triclinic Hf3O5F2 (P-1) was studied in DFT-HSE06, where its calculated minimum vertical gap between the valence and conduction bands equals 6.52 eV. ReCl3 (R-3m) was studied in r2SCAN+rVV10, where its magnetic moment equals 0.0 μB/atom. the (001) tetragonal Ni2BaAsP surface (I4mm) (slab: large) was studied in DFT-r2SCAN, where its r2SCAN-calculated hydrogen adsorption energy ΔE_H equals 0.02 eV, its r2SCAN E_ad(CO) equals -1.02 eV and its difference in adsorption energy (H minus CO) at the r2SCAN level equals 1.04 eV. the (31-1) monoclinic In16PbSe7S16 surface (C2) was studied in DFT-r2SCAN (remark: may be polar), where its γ_surf equals 0.4 J/m².